[DFT (r2SCAN)] ZrCe₃O₈ (space group Pm3̄m, no. 221): transverse speed of sound in a polycrystal = 3.473 km/s, elastic Debye temperature = 495.5 K
[SevenNet-0 (machine-learned potential)] NiCu₅O₈ (space group R3̄m, no. 166): transverse speed of sound in a polycrystal = 1.898 km/s, elastic Debye temperature = 295.6 K
[revPBE] RbKTc2O8 (space group I-4): transverse speed of sound in a polycrystal = 1.451 km/s, elastic Debye temperature = 174.3 K
[PET-OMAD-S (machine-learned potential)] Li3NbTe3S (space group R3m): transverse speed of sound in a polycrystal = 1.140 km/s, elastic Debye temperature = 119.5 K
[DFT (PBE)] TaAg₂SbO₆ (space group R3̄, no. 148): transverse speed of sound in a polycrystal = 3.122 km/s, elastic Debye temperature = 449.2 K
[MACE-MPA-0 (machine-learned potential)] PbZrLi₄O₆ (space group C2, no. 5): transverse speed of sound in a polycrystal = 2.831 km/s, elastic Debye temperature = 423.8 K
[vdW-DF-cx] ReMo₂ (space group Fmmm, no. 69): transverse speed of sound in a polycrystal = 3.128 km/s, elastic Debye temperature = 420.2 K
[MACE-MPA-0 (machine-learned potential)] Mg2CdZnCu2O6 (space group Cm): transverse speed of sound in a polycrystal = 2.323 km/s, elastic Debye temperature = 333.9 K
[MACE-MPA-0 (machine-learned potential)] InAl₃Sc₂N₆ (space group P1, no. 1): transverse speed of sound in a polycrystal = 3.965 km/s, elastic Debye temperature = 567.5 K
[GFN1-xTB (tight binding)] GaInAlAs₃ (space group P1, no. 1): transverse speed of sound in a polycrystal = 2.035 km/s, elastic Debye temperature = 235.9 K
[DFT (LDA)] PbCsBr₂Cl (space group P4/mmm, no. 123): transverse speed of sound in a polycrystal = 1.427 km/s, elastic Debye temperature = 142.9 K
[MACE-MPA-0 (machine-learned potential)] ordered In₀.₅Ga₀.₅AlO₃ (space group R3, no. 146): transverse speed of sound in a polycrystal = 4.203 km/s, elastic Debye temperature = 647.8 K